Simulation summary

[MACE-MPA-0 (machine-learned potential)] Sr3Lu4O9 (strontium lutetium oxide) [R3]: bulk modulus B0 = 118 GPa